Relaxed structures from a DFT study of HfCp2Me2 adsorbed on Ru(0001), with a full layer of H in fcc hollows

They can include metastable forms and reference structures, such as a clean host or a free molecule. Learned potentials proposed many of the starting structures, and made any amorphous part.

A slab (C12H32HfRu64), relaxed in r2SCAN+rVV10 with the first 32 atoms held:
109
Lattice="10.788 0 0 -5.394 9.3427 0 0 0 28" pbc="T T F"
Ru 0 1.557 5
Ru 2.697 1.557 5
Ru 5.394 1.557 5
Ru 8.091 1.557 5
Ru -1.349 3.893 5
Ru 1.349 3.893 5
Ru 4.045 3.893 5
Ru 6.743 3.893 5
Ru -2.697 6.229 5
Ru 0 6.229 5
Ru 2.697 6.229 5
Ru 5.394 6.229 5
Ru -4.045 8.564 5
Ru -1.349 8.564 5
Ru 1.349 8.564 5
Ru 4.045 8.564 5
Ru 1.349 0.779 7.126
Ru 4.045 0.779 7.126
Ru 6.743 0.779 7.126
Ru 9.44 0.779 7.126
Ru 0 3.114 7.126
Ru 2.697 3.114 7.126
Ru 5.394 3.114 7.126
Ru 8.091 3.114 7.126
Ru -1.349 5.45 7.126
Ru 1.349 5.45 7.126
Ru 4.045 5.45 7.126
Ru 6.743 5.45 7.126
Ru -2.697 7.786 7.126
Ru 0 7.786 7.126
Ru 2.697 7.786 7.126
Ru 5.394 7.786 7.126
Ru 0.005 1.555 9.232
Ru 2.702 1.556 9.232
Ru 5.4 1.555 9.232
Ru 8.097 1.555 9.231
Ru -1.343 3.891 9.231
Ru 1.354 3.89 9.233
Ru 4.05 3.89 9.233
Ru 6.747 3.891 9.231
Ru -2.692 6.226 9.234
Ru 0.005 6.225 9.231
Ru 2.702 6.226 9.235
Ru 5.399 6.225 9.23
Ru -4.04 8.561 9.23
Ru -1.344 8.561 9.23
Ru 1.354 8.561 9.233
Ru 4.05 8.561 9.233
Ru 1.357 0.774 11.334
Ru 4.052 0.774 11.334
Ru 6.753 0.774 11.337
Ru 9.445 0.774 11.337
Ru 0.007 3.112 11.337
Ru 2.704 3.112 11.338
Ru 5.403 3.112 11.336
Ru 8.098 3.11 11.337
Ru -1.339 5.445 11.338
Ru 1.357 5.446 11.34
Ru 4.053 5.446 11.339
Ru 6.749 5.445 11.338
Ru -2.689 7.783 11.338
Ru 0.008 7.781 11.336
Ru 2.705 7.782 11.339
Ru 5.401 7.781 11.336
H 2.709 0.002 12.375
H -1.337 2.332 12.374
H 1.34 2.323 12.358
H 4.071 2.324 12.356
H 6.753 2.333 12.372
H -2.687 4.666 12.373
H 0.012 4.661 12.378
H 2.708 4.684 12.372
H 5.402 4.66 12.378
H -4.032 7 12.37
H -1.342 7.001 12.373
H 1.356 7.003 12.376
H 4.057 7.002 12.376
H -5.385 9.333 12.364
H 0.012 9.337 12.364
H 2.707 9.338 12.378
H 2.714 2.797 14.196
H 0.463 1.388 14.416
H 5.143 1.722 14.394
H -3.685 8.353 14.511
H -1.09 8.519 14.555
C 0.653 0.804 15.304
C 5.055 1.138 15.297
C 2.694 3.037 15.267
H 1.76 3.581 15.45
C -4.07 8.904 15.356
C -0.798 9.146 15.384
H 3.53 3.721 15.452
Hf 2.84 1.172 16.511
C 0.306 1.17 16.621
C 5.339 1.589 16.604
C -4.014 8.498 16.715
C -0.783 8.771 16.752
H -0.18 2.088 16.916
H 5.667 2.582 16.872
H -3.581 7.582 17.086
H -1.057 7.806 17.148
C 0.746 0.15 17.492
C 5.075 0.532 17.502
C 2.75 2.188 18.507
H 0.638 0.144 18.566
H 5.183 0.571 18.574
H 1.817 2.752 18.605
H 3.581 2.893 18.614
H 2.8 1.509 19.366

A slab (C12H32HfRu64), relaxed in r2SCAN+rVV10 with the first 32 atoms held:
109
Lattice="10.788 0 0 -5.394 9.3427 0 0 0 28" pbc="T T F"
Ru 0 1.557 5
Ru 2.697 1.557 5
Ru 5.394 1.557 5
Ru 8.091 1.557 5
Ru -1.349 3.893 5
Ru 1.349 3.893 5
Ru 4.045 3.893 5
Ru 6.743 3.893 5
Ru -2.697 6.229 5
Ru 0 6.229 5
Ru 2.697 6.229 5
Ru 5.394 6.229 5
Ru -4.045 8.564 5
Ru -1.349 8.564 5
Ru 1.349 8.564 5
Ru 4.045 8.564 5
Ru 1.349 0.779 7.126
Ru 4.045 0.779 7.126
Ru 6.743 0.779 7.126
Ru 9.44 0.779 7.126
Ru 0 3.114 7.126
Ru 2.697 3.114 7.126
Ru 5.394 3.114 7.126
Ru 8.091 3.114 7.126
Ru -1.349 5.45 7.126
Ru 1.349 5.45 7.126
Ru 4.045 5.45 7.126
Ru 6.743 5.45 7.126
Ru -2.697 7.786 7.126
Ru 0 7.786 7.126
Ru 2.697 7.786 7.126
Ru 5.394 7.786 7.126
Ru 0.005 1.555 9.231
Ru 2.702 1.555 9.232
Ru 5.4 1.555 9.232
Ru 8.096 1.555 9.233
Ru -1.344 3.891 9.232
Ru 1.354 3.89 9.232
Ru 4.051 3.89 9.233
Ru 6.748 3.89 9.231
Ru -2.692 6.225 9.232
Ru 0.005 6.226 9.233
Ru 2.702 6.226 9.233
Ru 5.399 6.225 9.233
Ru -4.04 8.561 9.231
Ru -1.343 8.562 9.232
Ru 1.353 8.562 9.233
Ru 4.051 8.561 9.231
Ru 1.354 0.774 11.334
Ru 4.056 0.775 11.336
Ru 6.749 0.776 11.339
Ru 9.448 0.774 11.335
Ru 0.008 3.111 11.335
Ru 2.706 3.112 11.337
Ru 5.402 3.11 11.339
Ru 8.097 3.112 11.338
Ru -1.342 5.445 11.339
Ru 1.357 5.444 11.339
Ru 4.053 5.444 11.339
Ru 6.751 5.444 11.338
Ru -2.689 7.781 11.335
Ru 0.007 7.783 11.339
Ru 2.705 7.782 11.338
Ru 5.402 7.782 11.336
H 2.705 0.001 12.357
H -1.341 2.332 12.365
H 1.352 2.327 12.36
H 4.063 2.332 12.37
H 6.754 2.329 12.376
H -2.686 4.666 12.378
H 0.01 4.666 12.373
H 2.707 4.667 12.378
H 5.404 4.666 12.376
H -4.036 6.999 12.366
H -1.337 7 12.373
H 1.36 7.002 12.374
H 4.056 7.003 12.373
H -5.376 9.337 12.37
H 0.009 9.337 12.377
H 2.705 9.336 12.371
H 2.58 1.641 14.309
H 9.541 0.643 14.427
H -2.677 8.308 14.401
H 0.219 2.895 14.458
H 5.477 7.788 14.531
C 9.792 1.228 15.3
C -0.241 2.423 15.314
C -3.238 8.08 15.295
C 2.703 1.732 15.394
C 6.162 7.825 15.366
H 3.695 1.331 15.633
H 2.704 2.804 15.623
Hf 1.093 0.663 16.538
C 9.402 0.945 16.635
C -0.154 2.869 16.649
C -2.715 8.027 16.605
C 5.831 7.605 16.729
H -1.691 8.223 16.885
H 8.801 0.109 16.956
H 0.393 3.733 16.993
H 4.851 7.366 17.113
C -0.867 1.963 17.465
C -3.773 7.725 17.489
H -0.971 2.024 18.537
C 1.848 1.183 18.583
H -3.694 7.629 18.561
H 2.867 0.805 18.718
H 1.875 2.27 18.716
H 1.25 0.78 19.408
